Q: What does SCAN+rVV10 give for Mg2TaTi [#123]?
A: The density of states within about 0.2 eV of the Fermi level is 0.921 states/eV per atom, the mean Fermi velocity is 3.256 10⁵ m/s, the spin polarisation near the Fermi level is 3.28 % and the largest spin moment on one atom is 1.068 μB.